| Compound | System | Functional | Remark | ΔRA relative to the clean boundary [fΩ m²] | Areal resistance [fΩ m²] | Electron reflection coefficient R (mean) [%] | Landauer conductance per unit cross-sectional area [×10¹⁵ S/m²] |
|---|---|---|---|---|---|---|---|
| Si dopant at a symmetric tilt grain boundary in bcc W (Σ17, boundary plane (530), rotation axis [001]) | interstitial solute, areal density 3.42 nm⁻² | PBEsol with spin–orbit coupling + Landauer transport | the same calculation in r2SCAN missed its lab check on pure metals' clean boundaries; the solute changed the boundary's structure; the functionals differ widely on the added resistance; may not be converged | 0.080 | 1.70 | 57.1 | 0.3357 |
| N at the Σ27 (115)[1-10] symmetric tilt grain boundary in fcc Cu | interstitial, 3.01 solute atoms per nm² | r2SCAN + Landauer transport | this method missed its lab check on pure metals' clean boundaries; may depend on the cell's size; may not be converged | 0.259 | 0.381 | 30.1 | 0.7896 |
| Ti at the Σ7 (321)[-111] symmetric tilt grain boundary in fcc Ir | substituting for Ir, 3.62 solute atoms per nm² | LAK + Landauer transport | the same calculation in r2SCAN missed its lab check on pure metals' clean boundaries; the solute hardly binds there; the solute's site lies off the boundary plane; may not be converged | 0.112 | 0.929 | 64.7 | 0.6968 |
| Co substituting for Cu at the Σ5 (310)[001] symmetric tilt grain boundary in θ-CuAl2 | 1.1 solute atoms per nm² | r2SCAN + Landauer transport | this method missed its lab check on pure metals' clean boundaries; may include another fault beside the boundary; may not be converged | 0.046 | 0.548 | 33.7 | 0.6143 |
| bcc Mo Σ13(431)[-111] symmetric tilt GB with Ni solute | substitutional (Mo replaced), solute loading 3.95 atoms per nm² | LAK + Landauer transport | the same calculation in r2SCAN missed its lab check on pure metals' clean boundaries; may not be converged | 0.036 | 0.898 | 50.5 | 0.5626 |
| Ag substituting for Si at the (011) twin boundary in MnP-type NiSi | 1.51 solute atoms per nm² | PBEsol + Landauer transport | the same calculation in r2SCAN missed its lab check on pure metals' clean boundaries; the solute hardly binds there; the solute's site lies off the boundary plane; may not be converged | 0.51 | 2.29 | 56.6 | 0.2473 |
| W at the Σ9 (114)[1-10] symmetric tilt boundary in face-centred cubic Rh | substitutional (Rh replaced), solute loading 3.26 atoms per nm² | PBEsol + Landauer transport | the same calculation in r2SCAN missed its lab check on pure metals' clean boundaries; may not be converged | 0.101 | 0.520 | 55.0 | 1.059 |
| Co replacing Sc at the Σ = 11 (113)[1-10] symmetrical tilt grain boundary in Cu3Au-type Al3Sc | boundary loaded with 0.9 solute atoms per nm² | r2SCAN + Landauer transport | this method missed its lab check on pure metals' clean boundaries; the functionals differ widely on the added resistance; what a magnetic solute adds depends strongly on the functional; the functionals differ on the solute's moment; may not be converged | -0.14 | 1.60 | 47.8 | 0.2985 |
| S-decorated (11-22)[1-100] symmetric tilt grain boundary in hcp Ru | substitutional (Ru replaced), solute loading 1.06 atoms per nm² | LAK + Landauer transport | the same calculation in r2SCAN missed its lab check on pure metals' clean boundaries; may not be converged | 0.089 | 0.482 | 44.8 | 0.9293 |
| Cu at the [1-10]-tilt Σ11 (113) symmetric grain boundary in fcc Al | substitutional (Al replaced), solute loading 7.56 atoms per nm² | r2SCAN + Landauer transport | this method missed its lab check on pure metals' clean boundaries; the solute changed the boundary's structure; may not be converged | 0.137 | 0.484 | 41.0 | 0.8479 |
| Σ7 (321) symmetric tilt boundary about [-111] in CsCl-type RuAl with tungsten in place of aluminum | boundary loaded with 1.0 solute atoms per nm² | PBEsol + Landauer transport | the same calculation in r2SCAN missed its lab check on pure metals' clean boundaries; the solute hardly binds there; the solute's site lies off the boundary plane; may not be converged | 0.24 | 1.31 | 64.1 | 0.4907 |